reduced-density amorphous InGaZnO4 (ρ = 4.75 g cm⁻³), Ga atom (bonded to 4 O at 1.82 to 1.87 Å) (the lower in coupling of 2 such), melt-quench model no. 5, without defects
functional: HSE06 on r2SCAN geometries
remark: such values missed their lab check; a learned potential made the glass
⁷¹Ga QCC (C_Q): -13.2 MHz